Simulation summary

| formula | theory | remark | Allen-Feldman thermal conductivity (600 K) [W/(m K)] |
|---|---|---|---|
| Se0.73Ge0.21Sb0.06 glass | r²SCAN+rVV10 | a learned potential made the glass; this method failed its lab check; its conductivities tend to be low | 0.132 |